Simulation summary

tetragonal lanthanum scandium ruthenium oxide La2ScRuO6 (P4/mmm, #123), at p = 6 GPa by r²SCAN → D(E) averaged from about 0.2 eV below to about 0.2 eV above EF 0.192 states/eV per atom, degree of spin polarisation around EF -92.77 %
ScGe2SbTe5 (P3m1), -3% biaxial strain in the (0001) plane by rev-vdW-DF2 → lattice strain perpendicular to the (0001) planes 2.422 %
Hg2SeTe (R3m) by PBE (remark: doubtful) → cell volume per atom 33.8 Å³ per atom
monoclinic ordered Hf0.25Zr0.75O2 (Pm, #6), under biaxial strain of -2.4% in the (001) plane by HSE06@PBE → calculated electronic band gap 6.21 eV
wurtzite CdTe (P63mc) by PBEsol (remark: doubtful) → static dielectric constant κ 11.4 [measured: CdTe (zincblende, F-43m): static permittivity 10.2 (300 K)]
Bi2AlFeO6 (R3), +3% uniaxial strain along [0001] by PBE+U (remark: not the ground state) → net spin moment 0.50 μB per atom
Ga2TiO5 (C2/c) by optB88-vdW (remark: doubtful) → mh* (harmonic average over directions) 1.117 m_e
cubic Ge7C (P-43m, #215) by PET-MAD-S 1.6 (machine-learned potential) → cell volume per atom 19.7 Å³ per atom
tetragonal CdGeS2 (I4/mcm, #140), under uniaxial strain of +2.25% in the [001] direction by PBE+D3(BJ) → DOS(EF) 0.375 states/eV per atom, strain energy 3.951 meV/atom, σ (uniaxial, tension positive) 2.236 GPa
CuCl2, sheet, +3% uniaxial strain in its plane, at right angles to a shortest lattice vector, other dimensions held by r²SCAN (remark: doubtful) → net spin moment 0.33 μB per atom
monoclinic indium hafnium oxide In2Hf2O7 (C2/m, #12) by MACE-MPA-0 (machine-learned potential) → Hill shear modulus 27.74 GPa, Young's modulus (Voigt–Reuss–Hill average) 76.27 GPa, Poisson's ratio (Hill) 0.375, polycrystalline P-wave velocity 4.528 km/s, transverse wave speed cT in a polycrystalline solid 2.026 km/s, Debye temperature from elastic constants 272.3 K
half-Heusler TiCoSb (F-43m, #216), at p = 4 GPa by B3LYP → calculated Eg (direct) 2.978 eV
TlInNP (R3m), at 6 GPa by r2SCAN+SOC → calculated electronic band gap 0.00 eV
monoclinic barium tantalum niobium oxide BaTaNb2O6 (Cm, #8) by LDA → formation energy from the elements -2.68 eV atom⁻¹
monoclinic Ge2Bi2SeTe4 (Cm, #8) by PBEsol → lowest zone-centre optic mode frequency (negative when imaginary) -33.08 cm⁻¹
Zr3TiN4 (Imma) by PET-OMAD-S (machine-learned potential) → total energy with respect to the P4/mmm-ordered phase -0.170 meV/atom